V3Ag (space group Cmmm) by HSE06 hybrid DFT → transverse speed of sound in a polycrystal 2.477 km/s, elastic Debye temperature 343.8 K
triclinic ordered Si0.75Ge0.25SSe (space group P1) by PET-OMat-S (machine-learned potential) → transverse speed of sound in a polycrystal 2.085 km/s, elastic Debye temperature 231.2 K
triclinic ordered CdSn0.5Si0.5As0.5Sb1.5 (space group P1) by PET-OMat-S (machine-learned potential) → transverse speed of sound in a polycrystal 1.932 km/s, elastic Debye temperature 202.1 K
orthorhombic Ag2SiTe3 (space group Cmc21) by GGA-PBEsol → transverse speed of sound in a polycrystal 1.625 km/s, elastic Debye temperature 176.4 K